First-principles data

HSE06 hybrid DFT predicts that trigonal ordered CGe$_{0.5}$Si$_{2.5}$ (P3m1) has a ΔH$_{f}$ of 0.33 eV per atom.